Calculated properties

Formula	Space group	System	Method	Result
CGe<sub>3</sub>Si<sub>6</sub>	Imm2, no. 44	-	PET-OMAD-S (machine-learned potential)	ΔH<sub>f</sub> 0.22 eV atom⁻¹
RbK2TlBr4	P2/m	+2.4% biaxial strain in the (001) plane	r²SCAN	volume 38.4 A^3/atom
In<sub>2</sub>Rh<sub>2</sub>LaB	P4/mmm, no. 123	-	r²SCAN	volumetric mass density 8.554 g/cm3; mean NN distance 2.493 Å; a-axis length 4.254 Å; cell parameter along the c axis 6.278 Å; ⟨d⟩ from the Rh site to its 2 NNs 2.127 Å
ZnBe<sub>2</sub>MgSe<sub>2</sub>S<sub>2</sub>	P2, no. 3	-	DD-RSH-CAM	theoretical VBM–CBM gap 4.17 eV